DFT results

* SnGe3HfSiN8 (space group #6): HSE06@PBE calculated band-gap energy 2.72 eV